- Ca2As2O7 (P-1): derived from HSE06, and from the study of self-trapping (r²SCAN, with the carrier's self-interaction removed), with any spin-orbit correction computed E_g (incl. any SOC shift) − small electron polaron level depth 2.40 eV
- K2TiGeO5 (P4/nmm): derived from HSE06, and from the study of self-trapping (r²SCAN, with the carrier's self-interaction removed), with any spin-orbit correction computed E_g (incl. any SOC shift) − small electron polaron level depth 2.88 eV
- TaPaK2O6 (Fm-3m, cubic): derived from HSE06, and from the study of self-trapping (r²SCAN, with the carrier's self-interaction removed), with any spin-orbit correction computed E_g (incl. any SOC shift) − small electron polaron level depth 2.92 eV
- WSnKCs4O3F9 (Pm, monoclinic): derived from HSE06, and from the study of self-trapping (r²SCAN, with the carrier's self-interaction removed), with any spin-orbit correction computed E_g (incl. any SOC shift) − small electron polaron level depth 1.82 eV
- TiHf2O6 (P21/c, monoclinic): derived from HSE06, and from the study of self-trapping (r²SCAN, with the carrier's self-interaction removed), with any spin-orbit correction computed E_g (incl. any SOC shift) − small electron polaron level depth 3.08 eV
- Hf2GeO6 (C2/c): derived from HSE06, and from the study of self-trapping (r²SCAN, with the carrier's self-interaction removed), with any spin-orbit correction computed E_g (incl. any SOC shift) − small electron polaron level depth 3.55 eV
- BiSbF8 (P-1): derived from HSE06, and from the study of self-trapping (r²SCAN+rVV10, with the carrier's self-interaction removed), with any spin-orbit correction computed E_g (incl. any SOC shift) − small electron polaron level depth 2.20 eV
- HfGeO4 (hafnium germanate) (I41/amd, tetragonal): derived from HSE06, and from the study of self-trapping (r²SCAN, with the carrier's self-interaction removed), with any spin-orbit correction computed E_g (incl. any SOC shift) − small electron polaron level depth 3.91 eV
- Rb5Ti4O6F9 (P63/mmc): derived from HSE06, and from the study of self-trapping (r²SCAN, with the carrier's self-interaction removed), with any spin-orbit correction computed E_g (incl. any SOC shift) − small electron polaron level depth 2.84 eV
- B2TeO6 (R-3, rhombohedral): derived from HSE06, and from the study of self-trapping (r²SCAN+rVV10, with the carrier's self-interaction removed), with any spin-orbit correction computed E_g (incl. any SOC shift) − small electron polaron level depth 3.15 eV